Calculated properties

Crystal & System & Method & Remark & Initial-state O 1s XPS shift (std. dev. over atoms) [eV] & Minimum initial-state O 1s binding energy shift relative to the mean [eV] & ΔBE_max(O 1s) (initial-state approximation, referenced to the site average) [eV] \\
\hline
amorphous oxide with a metal composition of In:Ga:Zn = 10:1:1 & 105 O atoms, pristine, quenched model 5 & r2SCAN meta-GGA & not checked against measurements; a learned potential made the glass & 0.34 & -0.98 & 0.67 \\
amorphous In-Ga oxide (In:Ga = 1:5) & 108 O atoms, defect-free, quenched sample 6 & r2SCAN meta-GGA & not checked against measurements; a learned potential made the glass & 0.42 & -1.49 & 0.89 \\